First-principles data

| Formula | System | Theory | Remark | Result |
|---|---|---|---|---|
| (110)-oriented silicon with hydrogen surface termination outside the reaction site | band of the Si-H stretch of SiH bonded to three Si (3 modes per cell) at the reacting site after the step AsH3(g) → AsH2* + H* (at two bonded surface atoms (bare Si and bare Si)), slab model with a cell area of 1.3 nm² | r2SCAN+rVV10 | not checked against measurements; this method's intensities are noisy on Si and Ge, and weak ones by twofold or more; the product may have lower forms | infrared intensity (per cell, field normal to the surface) 19 km/mol |
| α-cristobalite SiO2(101) with 4.9 single silanols per nm² | band of the skeletal bend at C bonded to Mo and O (mixed with the skeletal bend at Mo bonded to five C and O; the 3rd highest in wavenumber of 4 such; one mode per cell) at the reacting site after the step Mo(CO)6 → Mo(CO)5* + CO, 1.6 nm² cell | DFT (PBEsol) | not checked against measurements; the product may have lower forms; rough, from few k-points | infrared intensity (per cell, summed over both in-plane directions) 5.4 km/mol |
| β-Si₃N₄(0001) with surface densities of 6.0 nm⁻² for NH₂ and 6.0 nm⁻² for NH | band of the N-H stretch of weakly hydrogen-bonded NH bonded to two Si (one mode per cell) at the reacting site before the step N-H* + Hf(NMe2)4 → N-Hf(NMe2)3* + HNMe2, slab model with a cell area of 1.5 nm² | DFT (PBEsol) | not checked against measurements | infrared intensity (per cell, field normal to the surface) 19 km/mol |
| H/Si₀.₅Ge₀.₅(100)-(2×1) with two H per dimer (one on each atom) | band of the Si-H stretch of SiH bonded to three Ge (mixed with the Si-H stretch of SiH bonded to two Ge and Si; one mode per cell), slab model with a cell area of 1.2 nm² | DFT (PBEsol) | not checked against measurements; one random arrangement of the alloy; rough, from few k-points | infrared intensity (per cell, summed over both in-plane directions) 0.2 km/mol |